First-principles data

We ran PET-OMat-S (machine-learned potential) on Zr2PdAl3 intermetallic in P6_3/mmc and found that its second-order elastic constant C44 is 75.56 GPa, its ν_H is 0.240, its longitudinal sound speed in the polycrystalline material is 6.110 km s⁻¹, its transverse wave speed c_T in a polycrystalline solid is 3.574 km s⁻¹ and its Debye temperature derived from elastic moduli is 454.6 K.

We ran r2SCAN on a neutral Sr interstitial in Sr3MoO6 in R-3 (40-atom cell) and found that its M_tot per cell is 2 Bohr magnetons and its max. atomic spin moment m_s is 0.546 Bohr magnetons.